Calculated properties

Q: What does r2SCAN on HSE06 geometries give for a defect pair of Hf at the In position and a vacancy on the In sublattice in IGZO (InGaZnO<sub>4</sub>) in P2/m (Ga and Zn ordered in rows, charge -1, spin 1/2, on the In site with 6 O at a mean 2.19 Å and the In site with 6 O at a mean 2.19 Å, about C1 symmetry, nucleus: In with 6 O at 2.11 to 2.26 Å, 3.99 Å from the atom with the most spin) (remark: the sign means little, as η is near 1)?
A: The C<sub>Q</sub>(¹¹⁵In) is -125 MHz.

Task: estimate the DD-PBE0 on HSE06 geometries result for a defect pair of Mg at the In position and Sn at the In position in bixbyite indium oxide (charge +1, spin 1/2, on the In site with 6 O at a mean 2.18 Å and the In site with 6 O at a mean 2.19 Å, about C1 symmetry, nucleus: In with 6 O at 2.13 to 2.27 Å, 4.64 Å from the atom with the most spin).
Answer: C<sub>Q</sub>(¹¹⁵In) 89.3 MHz and Voronoi spin population of the atom 0.001 electrons

Q: What does PBEsol on HSE06 geometries give for a defect pair of In at the Hf position and La at the Hf position in m-hafnium oxide (charge -1, spin 1/2, about C1 symmetry, nucleus: In with 6 O at 2.08 to 2.26 Å, part of the defect, 2.69 Å from the atom with the most spin) (remark: this charge is never the stable one)?
A: The C<sub>Q</sub>(¹¹⁵In) is -83.6 MHz and the Voronoi spin population of the atom is -0.003 electrons.

Task: estimate the PBEsol on HSE06 geometries result for a defect pair of Be at the Ga position and In at the Ga position in beta-gallium oxide (charge +1, spin 1, on the Ga site with 4 O at a mean 1.84 Å and the Ga site with 6 O at a mean 2.00 Å, about C1 symmetry, nucleus: In with 6 O at 2.06 to 2.26 Å, part of the defect, 2.26 Å from the atom with the most spin).
Answer: C<sub>Q</sub>(¹¹⁵In) 192 MHz and Voronoi spin population of the atom -0.001 electrons